* a-Ga-Zn-O (cation ratio Ga:Zn = 2:1), O atom (bonded to 2 Ga and 1 Zn at 1.82 to 2.04 Å), pristine, quenched model 6: r2SCAN (remark: such values missed their lab check; a learned potential made the glass) ¹⁷O NMR quadrupolar coupling parameter C_Q 5.10 MHz, asymmetry ηQ of the quadrupole coupling tensor 0.44